{"compound": "Re2W2S4TeSe3", "space_group": "No. 6", "method": "r²SCAN+rVV10", "remark": "doubtful: it includes the strain energy of another functional's geometry", "excess enthalpy over a mechanical mixture of Pm WReS2Se2 and Pm WReS2Te2 [meV/atom]": -0.195}
{"compound": "W2Re2S4Te3Se", "space_group": "Pm", "method": "vdW-DF", "remark": "doubtful: it includes the strain energy of another functional's geometry", "excess enthalpy over a mechanical mixture of Pm WReS2Se2 and Pm WReS2Te2 [meV/atom]": 0.523}